Ge-doped polar orthorhombic Hf0.5Zr0.5O2 (Pca2₁) with Ge on 6.25% of cation sites (stress-free, one quasi-random Hf15Zr15Ge2O64 cell) was studied in LDA (remark: not checked against measurements), where its mean optical permittivity equals 5.29.

the gas-phase dissociation InBr3(OMe2) → InBr2(OMe2) + Br was studied in ωB97M-V//ωB97X-D3(BJ) (remark: not checked against measurements), where its bond dissociation energy at 0 K equals 3.37 eV.

Mo on Zr's site in monoclinic ZrO2 [P21/c] (net spin 0 μB at charge +2 and 1 μB at charge +1) was studied in HSE06 (remark: the host also self-traps holes; such barriers missed their lab check, and real ones can be far lower), where its classical capture barrier from the configuration-coordinate curves (hole capture at charge +1) equals 0.48 eV and its Marcus capture barrier (hole capture at charge +1) equals 0.36 eV.

Within LDA on r2SCAN+rVV10 geometries, an isolated TiO2(100) slab of 8 cation layers cleaved from bulk anatase (I41/amd) (at -2% biaxial strain, bare) (remark: not checked against measurements; these methods wrongly put other TiO2 phases below rutile) is found to have an energy relative to the bulk rutile (P42/mnm) phase without strain of 203.4 meV per cation and an energy of the equally strained crystal that it was cut from relative to the bulk rutile (P42/mnm) phase without strain of -30.9 meV per cation.